According to GGA-PBEsol, MnRh2Ge [Fm-3m] (on the lattice of MnCo2Ge) has a DOS within ~0.2 eV of EF of 0.546 states/eV per atom, a Fermi-surface average of vF of 3.570 10⁵ m/s, a spin polarization around the Fermi energy of -24.27 % and a maximum local spin moment of 3.275 μ_B.
At the MS2 level, zinc blende InSb [F-43m] shows a Vickers hardness (empirical model) of 2.782 GPa, a polycrystalline longitudinal sound velocity of 3.445 km/s, a polycrystalline shear wave velocity of 1.804 km/s and a Debye temperature derived from elastic moduli of 184.2 K. As measured, InSb (F-43m) has a Knoop hardness of 223 kgf/mm² (zincblende, 300 K), a longitudinal speed of sound of 3.59 km/s (293 K), a transverse speed of sound of 1.91 km/s (293 K) and a Debye temperature of 203 K (zincblende, 300 K).
At the GGA-PBEsol level, La2FeAlO6 (lanthanum iron aluminum oxide) [Fm-3m] (at 5 GPa) (remark: doubtful) shows a mean atomic volume of 10.5 Å³ per atom.
At the HSE level, Pb2ZrTiO6 [P4mm] (-1.2% biaxial strain in the (001) plane) shows a computed energy gap of 2.98 eV.
At the PW91 level, Co7Si4 (cobalt silicide) [P-6m2] shows a DOS within ~0.4 eV of EF of 1.029 states/eV per atom, a spin polarization around the Fermi energy of -21.05 % and a maximum local spin moment of 0.907 μ_B.
At the GGA-PBEsol level, ZrTaSi2 (zirconium tantalum silicide) [Pmc2_1] shows a mean atomic volume of 16.0 Å³ per atom.
At the PET-OMAD-S+D3(BJ) (machine-learned potential) level, WMo3S8 (tungsten molybdenum sulfide) [Pmm2] (at 1.5 GPa) shows a mean atomic volume of 16.0 Å³ per atom.
At the GGA-PBEsol level, InGa2As3 [I-4m2] (+1.6% biaxial strain in the (001) plane, other dimensions held) shows an elastic strain energy of 5.063 meV/atom and an average in-plane stress (tensile positive) of 2.115 GPa.